Simulation summary

monoclinic InNdBaO4 (P21/c, monoclinic) was studied in r2SCAN shifted to the HSE06 gap, where its refractive index at 589 nm (at 4° from c) equals 2.02, its refractive index at 589 nm (along b) equals 2.03 and its refractive index at 589 nm (nearly perpendicular to the bc plane) equals 2.04.